Calculations on a (111) slab of NiPrSi2 (No. 63) (spin-restricted) with r2SCAN yield a surface energy of 1.44 J/m².